BEEF-vdW run on Li2BaMg2Si2 in R-3m, Au substituting for Li (Au_Li), 1 out of 14 finished: density of states within about 0.4 eV of the Fermi energy = 0.175 states/eV per atom
r2SCAN+rVV10 run on Zr2Si in I4/mmm finished: enthalpy of formation = -0.75 eV/atom [lab value: Zr2Si (CuAl2 type, I4/mcm): formation enthalpy -50 kcal/mol, or -0.723 eV/atom (298 K)]
HSE06 run on Ag2Sn2SiGeSe8 in C2 finished: atomic volume = 29.9 Å3/atom
PBEsol run on rutile HfO2 in P42/mnm (remark: doubtful: two programs disagree under PBEsol) finished: incompressibility = 222 GPa [lab value: HfO2 (PbCl2 type, Pnma): bulk modulus 340 GPa]
optB88-vdW run on La3PdSn3Ge2 in P31m, neutral Pd-on-Ge antisite, 27-atom cell, from the pure elements (remark: doubtful: it includes the strain energy of another functional's geometry) finished: ΔEf = -0.76 eV
vdW-DF run on Ru5Pt2 in Immm, (010) surface, 9.5 Å film (remark: doubtful: it includes the strain energy of another functional's geometry) finished: γ_surf = 2.52 J/m^2
HSE06 run on (11-20) LaNbSi3 surface in P63/mmc, 12.4 Å thick film finished: density of states within about 0.2 eV of the Fermi energy = 0.505 states/eV per atom
r2SCAN+SOC run on InB4N4P in R3m, As substituting for P (As_P), doped with 25% arsenic finished: density of states within about 0.4 eV of the Fermi energy = 0.127 states/eV per atom
PBEsol run on (11-20) NaInSe2 surface in R-3m, 4.0 Å thick film finished: theoretical energy band gap = 2.25 eV
HSE06 run on ScGeSb3Te7 in P3m1, Br substituting for Te (site 6 of 7), 1 in 28 (remark: doubtful: it includes the strain energy of another functional's geometry) finished: ΔE_sub = 0.17 eV
HSE06 run on TaMnRuGa in F-43m (remark: doubtful: it includes the strain energy of another functional's geometry) finished: enthalpy of formation = -0.11 eV/atom
AM05 run on Ba8SrPt4 in P-1, neutral Ba vacancy (site 1 of 4), 26-atom cell, from the pure elements (remark: doubtful: it includes the strain energy of another functional's geometry) finished: ΔEf = 2.97 eV